Calculated properties

Q: What does RPBE give for a (100)-oriented surface of orthorhombic Bi2 Li2 S1 Se3 (Imm2, No. 44) (14.0 Å thin film) (remark: doubtful: it includes the strain energy of another functional's geometry)?
A: The surface energy σ is 0.18 J m⁻².

Q: What does DFT-LDA give for the (11-20) surface of CoAl3 (R-3m) (5.6 Å film) (remark: doubtful: it includes the strain energy of another functional's geometry)?
A: The surface energy σ is 1.74 J m⁻².

Task: estimate the SevenNet-0 (machine-learned potential) result for a (110)-oriented surface of tetragonal Ru2 V1 Y1 (P4/mmm, No. 123) (6.5 Å thin film).
Answer: surface energy σ 1.29 J m⁻²

Task: estimate the GGA-PBE result for a (101̄0)-oriented surface of WZ indium(III) phosphide (14.5 Å thin film).
Answer: surface energy σ 0.52 J m⁻²
Measurements on InP (F-43m) find a surface energy of 0.86 J/m² (single crystal, (110) face, indentation bend fracture).

Task: estimate the MACE-MPA-0 (machine-learned potential) result for a (110)-oriented surface of rock-salt lead sulphide (10.4 Å thin film).
Answer: surface energy σ 0.37 J m⁻²

Q: What does GGA-PBEsol give for the (010) surface of Ge2BiSbTe5 (Cm) (9.1 Å film) (remark: doubtful: the cell's symmetry or starting geometry may have kept it from a lower structure)?
A: The surface energy σ is 0.27 J m⁻².

Task: estimate the RPBE result for a (010)-oriented surface of monoclinic ordered Mg₀.₂₅Zn₀.₇₅O (Cm, No. 8) (4.9 Å thin film) (remark: doubtful: it includes the strain energy of another functional's geometry).
Answer: surface energy σ 1.15 J m⁻²

Q: What does GGA-PBEsol give for a (100)-oriented surface of monoclinic Si4 Ta1 W1 (C2/m, No. 12) (8.0 Å thin film)?
A: The surface energy σ is 2.42 J m⁻².

Task: estimate the SevenNet-0 (machine-learned potential) result for a (110)-oriented surface of theta-aluminium oxide (5.7 Å thin film).
Answer: surface energy σ 1.38 J m⁻²
Measurements on Al2O3 (phase not stated) find a mean surface energy of 0.905 J/m² (face).

Q: What does GGA-PBE give for a (100)-oriented surface of tetragonal Hf1 O6 Sr2 Zr1 (I4/m, No. 87) (5.8 Å thin film)?
A: The surface energy σ is 0.97 J m⁻².

Task: estimate the DFT-LDA result for a (110)-oriented surface of orthorhombic silicon dioxide (C222₁, No. 20) (13.1 Å thin film) (remark: doubtful: it includes the strain energy of another functional's geometry).
Answer: surface energy σ 1.83 J m⁻²
Measurements on SiO2 (amorphous) find a mean surface energy of 0.26 J/m² (siloxane (Si-O-Si) surface).

Task: estimate the r2SCAN meta-GGA result for a (010)-oriented surface of orthorhombic Pd1 Si2 Ti1 (Pmc2₁, No. 26) (14.3 Å thin film).
Answer: surface energy σ 1.40 J m⁻²

Task: estimate the PET-OMat-S (machine-learned potential) result for a (110)-oriented surface of orthorhombic molybdenum tetraboride (Immm, No. 71) (10.2 Å thin film).
Answer: surface energy σ 1.85 J m⁻²

Q: What does GGA-PBEsol give for the (11-20) surface of Zr2CN (R-3m) (8.2 Å film)?
A: The surface energy σ is 3.19 J m⁻².

Task: estimate the SevenNet-0 (machine-learned potential) result for the (010) surface of BaCuF4 (Cmc21) (7.1 Å film).
Answer: surface energy σ 0.27 J m⁻²

Q: What does GGA-PBEsol give for a (112̄0)-oriented surface of rhombohedral ordered Ga₀.₅Al₀.₅Sb (R3m, No. 160) (6.6 Å thin film) (remark: doubtful: it includes the strain energy of another functional's geometry)?
A: The surface energy σ is 0.62 J m⁻².